DFT results

FeNi3 in Pmmm
functional: LDA
magnetic moment per atom: 1.0 μB/atom
expt.: FeNi3 (Cu3Au type, Pm-3m): saturation moment per atom = 1.2 μB (ordered, approximate)

AlMn8Ta3 in P3m1
functional: PBE
magnetic moment per atom: 0.0 μB/atom

IrNa4O6Ru in C2, 6 GPa
functional: PBE
magnetic moment per atom: 0.2 μB/atom

manganese selenide in I-4m2, (110) biaxial strain, ε = -2%
functional: PBE
magnetic moment per atom: 0.0 μB/atom

double perovskite Ba2IrLaO6 in R-3
functional: HSEsol
magnetic moment per atom: 0.2 μB/atom

MgMnO2 in C2/m
functional: PBEsol
magnetic moment per atom: 0.0 μB/atom

B20 MnSi in P213
functional: r²SCAN+rVV10
magnetic moment per atom: 1.0 μB/atom
expt.: saturation moment per atom = 0.2 μB (B20, spontaneous moment per Mn; helimagnetic in zero field)

cubic AlO4V2, initial structure: Fd-3m
functional: HSE06
magnetic moment per atom: 0.7 μB/atom

ZnGeCrO4 in Pnma
functional: r2SCAN
magnetic moment per atom: 0.6 μB/atom

CoCl2, sheet, -0.75% uniaxial strain along a shortest lattice vector
functional: PBEsol
magnetic moment per atom: 1.0 μB/atom

CoNi2Pd in I4/mmm
functional: LDA
magnetic moment per atom: 0.9 μB/atom

Fe6AlAsN2 in I-42m
functional: PBEsol
magnetic moment per atom: 0.4 μB/atom